tetragonal MnFe2Ru (#139)
functional: OFR2
volume: 11.0 Å³ per atom

orthorhombic CaSnSb2O8 (#65)
functional: r2SCAN
hole mass (harmonic mean over directions): 1.673 m_e

cubic LiBaIrH6 (#216)
functional: DD-RSH-CAM
theoretical band gap: 5.96 eV

BaMgGa3 (I-4m2)
functional: PET-MAD-S 1.6 (machine-learned potential)
volume: 23.6 Å³ per atom